First-principles data

| Crystal | Symmetry | Method | Volume [Å³/atom] |
|---|---|---|---|
| InCo | #191 | r2SCAN | 17.7 |
| SiTe | #166 | optB86b-vdW | 25.7 |